Q: What does WC give for CaCuF6 (R-3) (+1.6% biaxial strain in the (0001) plane, other dimensions held)?
A: The net magnetic moment is 0.12 μB per atom.

Q: What does optPBE-vdW give for Dy2CuAu (Fm-3m)?
A: The net magnetic moment is 2.32 μB per atom.